Computed values

DFT (PBEsol) predicts that F on O's site next to a vacancy of O in bixbyite In2O3 (Ia-3) (in the lowest form on its migration path) (remark: the pair may not be bound; a rival form or path lies close; not checked against measurements) has an algebraically smallest eigenvalue of P_ij, the elastic dipole tensor, in the +3 charge state with E_F at the valence-band edge (positive if the crystal expands) of 5.3 eV, an elastic dipole tensor, middle principal component, q = +3, E_F at VBM, positive if the defect expands the lattice of 8.3 eV and a most positive principal value of the elastic dipole tensor for charge state +3, Fermi level pinned at the VBM (positive for an expansive defect) of 9.4 eV.
r2SCAN+rVV10 gives layered hexagonal Ga₀.₇₅Sc₀.₂₅N alloyed with Lu (4.17% of the cation sublattice), flat layers imposed (stress-free, one quasi-random Ga34Sc12Lu2N48 cell) a mean Ga charge state from Bader partitioning, positive for electron loss of 1.67 e, a mean Sc charge state from Bader partitioning, positive for electron loss of 1.90 e, a mean Lu charge state from Bader partitioning, positive for electron loss of 1.96 e and a mean N charge state from Bader partitioning, positive for electron loss of -1.74 e.
r2SCAN+rVV10//rev-vdW-DF2 gives the surface reaction Ru(cyclo[CH₂CHCHCHCHCH])_ads → Ru_ads + cyclo[CH₂CHCHCHCHCH]_ads on Ru(101̄1) (remark: this method puts whole depositions too far uphill) a ΔE_rxn (species adsorbed separately) of -0.14 eV.
transition-state theory on rev-vdW-DF2//r2SCAN+rVV10 gives the etch step CH3Cl(g) → CH3 (on 1 Ge) + Cl (on 1 Ge) (CH3Cl breaking its C-Cl bond) on dimer-reconstructed clean (100) surface of germanium, p(2×2) with buckled dimers (1.28 nm² cell) (remark: not checked against measurements) a log10 r (r in s⁻¹ per free site) from the gas phase at 1 Torr, 25 °C of 3.9, a log10 r (r in s⁻¹ per free site) from the gas phase at 1 Torr, 250 °C of 3.1, a log10 r (r in s⁻¹ per free site) from the gas phase at 1 Torr, 600 °C of 2.9, a log10 of the rate constant (s⁻¹) from the adsorbed state at 25 °C of 7.7, a log10 of the rate constant (s⁻¹) from the adsorbed state at 250 °C of 9.6 and a log10 of the rate constant (s⁻¹) from the adsorbed state at 600 °C of 10.6.
rev-vdW-DF2 predicts that Ni(tmeda)Cl2 adsorbed on Ni/Si-terminated NiSi(111) precovered with 2.6 H per nm² (1.54 nm² cell, tmeda: tetramethylethylenediamine) (remark: an adsorbed state may be short-lived) has a minimum adsorbate–surface Cl–Si distance of 2.20 Å, a length of the longest Ni-N bond within the adsorbed species of 2.17 Å, a length of the longest C-N bond within the adsorbed species of 1.49 Å, a C–C bond length in the adsorbate of 1.51 Å and a length of the longest Ni-Cl bond within the adsorbed species of 2.38 Å.
DFT (PBEsol) predicts that polar Pca2₁ ZrO₂ containing Mn on 6.25% of cation sites together with compensating O-site vacancies on 3.12% of O sites (stress-free, one quasi-random Zr30Mn2O62 cell, lowest unconstrained path found for polarization reversal in 32 formula units) (remark: not checked against measurements; its saddle is one of uniform reversal) has an energy barrier to polarisation reversal, ΔE_b of 23.4 meV per formula unit.
rev-vdW-DF2 gives the reaction cyclo[C(CH2CH3)CH2CH2CHCH]* → EtCpH* + H* on Al/Ir-terminated IrAl(110) (EtCpH: 1-ethylcyclopentadiene) (remark: the barrier may be too low, as DFT didn't follow the whole path) a C-H separation at the saddle point for the dissociating bond of 1.54 Å, a TS imaginary mode frequency with a frozen slab (absolute value) of 497 cm-1, a transition-state net Bader charge of the adsorbate of -0.42 e and a ZPE difference between transition state and initial state of -0.13 eV.
B3LYP-D4/C-PCM with no outer waters predicts that aqueous [Sn(NH3)(H2O)5]²⁺ (distorted pentagonal pyramidal, singlet) has an O–H bond length of the H with the most positive partial charge of 0.971 Å, a vibrational zero-point energy of 413.9 kJ/mol and a ligancy of Sn of 6.
CCSD(T)//ωB97X-D3(BJ) gives gaseous AsH2(SiH3) (name: (silyl)arsine) (remark: not checked against measurements) an ionisation energy (vertical) of 9.76 eV and an adiabatic IP of 8.89 eV.
transition-state theory on rev-vdW-DF2//r2SCAN+rVV10 (no better than guessing on published processes) gives the initial uptake of tetrakis(dimethylamido)zirconium with no inhibitor on bare Cu(111) as against amorphous Al₂O₃ with 7.2 × 10¹⁴ OH/cm² (precursor at 10 Pa) (remark: this method missed its lab check on sticking probabilities; first steps on ideal surfaces, not a film's selectivity; one patch of a glass that a learned potential made; the slab has a lower form; this approach missed its lab check on selectivity; uptake on Cu(111) may be too high) a log10 uptake rate on Cu(111) minus log10 uptake rate on Al₂O₃ at 150 °C of -0.1, a log10 uptake rate on Cu(111) minus log10 uptake rate on Al₂O₃ at 250 °C of -1.1 and a log10 uptake rate on Cu(111) minus log10 uptake rate on Al₂O₃ at 350 °C of -2.2.
dielectric-dependent range-separated hybrid r2SCAN gives Bi_Sn in free-standing monolayer 1T-SnSe₂ (remark: the defect holds the carrier little better than the perfect sheet does; such values missed their lab check) a (2+/+) double donor level above the valence band of -0.20 eV, a (2+/+) double donor level below the conduction band of 2.56 eV and a Fermi-level position of the +2/+1 charge-state transition, with the vacuum level as zero of -7.24 eV.
r2SCAN meta-GGA gives 1/2[11̄1](011) slip in tin (I4₁/amd, no. 141) (remark: not checked against measurements) a γ_us (normal relaxation only) of 336 mJ/m², a normalized displacement at the GSFE curve maximum, with atoms relaxed only normal to the fault plane of 0.52 and a peak restoring shear stress from the GSFE curve, normal-only relaxation of 2.91 GPa.
one-shot HSE06 on r2SCAN+rVV10 orbitals and geometries gives a free-standing (101) film of 6 cation layers cut from tetragonal (P42/nmc) ZrO2 (indexed on a 3.6 × 3.6 × 5.2 Å cell, bare, doped with 2 Gd for Zr and 1 O vacancy per 45 Å² cell, dopants in the middle layers) (remark: not checked against measurements; the doped film is only metastable) a dopant solution energy (bixbyite Gd₂O₃ consumed, monoclinic ZrO₂ formed) of -0.223 eV per Gd.
r2SCAN meta-GGA predicts that a Zn atom (bonded to 5 O; 3.41 Å from the defect) at an O vacancy holding one H (charge -1; as H on metal; the missing O was bonded to 1 In and 3 Zn; nearest metals Zn at 1.5 Å, Zn at 1.7 Å, Zn at 1.8 Å, Zn at 2.6 Å and Zn at 2.9 Å) in amorphous ternary oxide containing indium and zinc in a mole ratio of 1 to 3 (remark: such values missed their lab check; a learned potential made the glass; metals trap two of the electrons, and in HSE06 such forms are almost never as stable as charge +1) has a zinc-67 quadrupolar coupling C_Q of 9.9 MHz and a η_Q of 0.74.
ωB97X-D3(BJ) gives the activated complex through which SiCl(CH₃)₃ and AlH₃ exchange ligands in the gas phase to form SiHCl(CH₃)₂ and AlH₂(CH₃) (singlet path) an imaginary frequency ν‡ (absolute value) of 262 cm-1, a r(Si–Al) for the extra bond linking the two reactants of 2.65 Å, a Mayer bond order (MBO) of the additional Si–Al bond linking the reactants of 0.30 and a q_Hirshfeld (first reactant fragment) of 0.06 e.
ωB97X-D3(BJ) gives the gas-phase protolysis MoO2Cl2 + HN(CH3)2 → MoO2(N(CH3)2)Cl + HCl a r(Mo–N) for the bond formed in the first product of 1.89 Å, a MBO of the newly formed Mo–N bond in product 1 of 1.05, a Hirshfeld partial charge on the Mo atom of the first product of 0.88 e, a newly formed H–Cl bond distance in product 2 of 1.28 Å and a Mayer bond order of the second product's new hydrogen–chlorine bond of 0.99.
rev-vdW-DF2 on r2SCAN+rVV10 geometries predicts that one Ne atom in amorphous organosilicate dielectric (SiCOH) with a CH₂ bridge fraction of 0.25 (model composition Si₃₂C₁₆O₄₈H₃₂) (remark: not checked against measurements; the glass is a bond-switching model) has a median over 5 cells of the minimum solution energy (relative to the free gas, negative if bound) of -0.07 eV.
r2SCAN+rVV10 predicts that a single Cu adatom on Rh(111) with a quarter monolayer of Cl (remark: this method missed its lab check on metal adatoms; the adatom is metastable, as it's lower once it enters or rearranges the surface; the slab's magnetism may be an artefact; the added element's arrangement is assumed) has an E_ad, free-atom reference (negative for exothermic adsorption) of -3.432 eV.
rev-vdW-DF2 gives an ordered monolayer of the thiol C6H5F9S (R-SH → RS* + ½ H2, R = 1H,1H,2H,2H-perfluorohexyl) on bare Mo(110) surface (3.58 molecules per nm², 1 per cell) (remark: not checked against measurements) a reaction energy per molecule relative to the uncoated surface and gas-phase molecules (negative = favorable) of -2.83 eV, a reaction energy per unit area relative to the uncoated surface and gas-phase molecules (negative = favorable) of -10.1 eV/nm² and a bare-substrate work function of 4.86 eV.
DD-r2SCAN gives Al on Hf's site in monoclinic HfO2 (P21/c) (net spin 1 μB at charge 0 and 0 μB at charge -1) (remark: the same atoms are lower as another defect; such values missed their lab check) an E_em for electron capture at q = 0 (vertical, if radiative) of 3.70 eV.
PBEsol on r2SCAN geometries predicts that the model's 39 Ti atoms bonded to six N in the electrode in a stack of amorphous HfO2 between TiN(001) electrodes (remark: atoms' shifts narrowly missed their lab check; one small model of the interface; the stack has a lower, rebuilt form) has a mean initial-state Ti 2p binding energy shift relative to the electrode-interior average of -0.09 eV, a lowest initial-state Ti 2p chemical shift referenced to the mean peak position inside the electrode of -0.21 eV and a maximum initial-state Ti 2p core-level shift relative to the mean line inside the electrode of 0.04 eV.
transition-state theory on optB88-vdW//r2SCAN+rVV10 predicts that tricarbonyl(trimethylenemethane)ruthenium adsorbed on a full inhibitor layer of trimethoxy(propyl)silane (bound by Si(nPr)(OMe)3 → SiC6H15O3* + ½ H2; 1.8 per nm²) on bare Pt(111) (1.67 nm² cell, gas at 10 Pa) (remark: not checked against measurements; with estimated vibrations) has a log10(equilibrium coverage) of the molecularly adsorbed species at 250 °C, as a fraction of sites and with reactions neglected of -7.6.
r2SCAN+rVV10 predicts that polar o-HfO₂ co-doped on the cation sublattice with Sc (12.5%) and Ta (12.5%) (stress-free, one quasi-random Hf24Sc4Ta4O64 cell) has an average low-frequency dielectric constant at constant strain of 22.1, a low-frequency dielectric constant along [100], the long axis, at constant strain of 19.8, a static dielectric constant along b at fixed strain of 24.0 and a static dielectric constant along the polar c axis at fixed strain of 22.5.
harmonic transition-state theory on optB88-vdW//rev-vdW-DF2 gives the reaction Ti(N(CH3)2)2* → Ti(N(CH3)2)* + N(CH3)2* on Al-terminated γ-TiAl(110) (remark: the same calculation in rev-vdW-DF2 missed its lab check on barriers) a base-10 logarithm of the forward reaction rate constant in s⁻¹ at 200 °C of 0.4, a base-10 logarithm of the forward reaction rate constant in s⁻¹ at 300 °C of 2.5, a base-10 logarithm of the forward reaction rate constant in s⁻¹ at 400 °C of 4.0 and a log10 of the reverse reaction rate per site in s⁻¹ at unit coverages and 300 °C of 9.4.
rev-vdW-DF2 gives SiH_ads on copper (111) (remark: this method missed its lab check) a formation energy (reference species: SiH₄(g), H₂(g)) of -0.07 eV.
DFT (PBEsol) predicts that the band of the rock of CH3 bonded to Si (the highest in wavenumber of 3 such; 3 modes per cell) at the reacting site after the step Si-H* + SiMe3Cl → Si-SiMe3* + HCl on H-saturated Si(100)-2×1 (two H per dimer, one on each Si) (1.2 nm² cell) (remark: not checked against measurements; the product may have lower forms) has an I_IR per cell (E ⊥ surface) of 77 km/mol.
r2SCAN with half a core hole gives an O atom (neighbours Ga at 1.89 Å (which has 4 O), Ga at 2.11 Å (5 O), In at 2.16 Å (5 O), Zn at 2.17 Å (4 O); 1.68 Å from the defect) at an O vacancy (charge +2; the missing O was bonded to 1 In, 1 Ga and 1 Zn; nearest metals Zn at 2.0 Å, Ga at 2.5 Å, In at 2.5 Å, Zn at 3.2 Å and Ga at 3.6 Å) in amorphous mixed oxide of indium, gallium and zinc in the atomic proportions 4:2:3 (remark: such values missed their lab check; a learned potential made the glass) a change in oxygen K-edge X-ray absorption onset energy from that of the same atom without the defect of 0.17 eV and an O K-edge XAS centroid shift vs. the same atom in the defect-free structure of -0.06 eV.
rev-vdW-DF2//r2SCAN+rVV10 gives the reaction Hf(NO3)4 → Hf(NO3)3* + NO3* on amorphous Al₂O₃ with 7.2 OH per 100 Å² of surface (1.11 nm² cell) (remark: not checked against measurements; one patch of a glass that a learned potential made; other bonds change too; the slab has a lower form) a ΔE, separated reactants → adsorbed products, annealed surface of -1.34 eV.
scalar-relativistic PBE0 gives a neutral Cu atom interacting with a neutral Lu atom in vacuum (lowest electronic state found, head-on collision, by centre-of-mass energy) (remark: not checked against measurements) a turning-point distance for a collision energy of 1000 eV of 0.644 Å and a turning-point distance for a collision energy of 3000 eV of 0.4695 Å.
r2SCAN+rVV10 gives Ba/Ta co-doped tetragonal ZrO₂ (P42/nmc) with 3.12% Ba and 6.25% Ta on the cation sites (stress-free, one quasi-random Zr29Ta2BaO64 cell) (remark: not checked against measurements) a VRH bulk modulus of 136 GPa and a VRH shear modulus of 41 GPa.
scalar-relativistic r2SCAN predicts that an isolated pair of neutral Cl and Ta atoms (lowest electronic state found, relative to the separate atoms) (remark: not checked against measurements) has an E_int at R = 0.7 Å of 543.7 eV, an E_int at R = 0.8 Å of 332.9 eV and an E_int at R = 0.9 Å of 205.9 eV.
ωB97M-V//ωB97X-D3(BJ) gives gaseous GeCl(PH3) (name: chloro(phosphine)germanium) (remark: not checked against measurements) an adiabatic IP of 6.55 eV.